Computed values

| compound | case | method | remark | ⁶⁷Zn quadrupolar coupling constant C_Q [MHz] | electric field gradient asymmetry parameter |
|---|---|---|---|---|---|
| amorphous Ga-Zn mixed oxide with a molar Ga-to-Zn ratio of 1:5 | Zn atom (bonded to 4 O at 1.95 to 2.02 Å), non-defective cell, melt-quench realization 4 | r2SCAN meta-GGA | such values missed their lab check; a learned potential made the glass | 15.9 | 0.45 |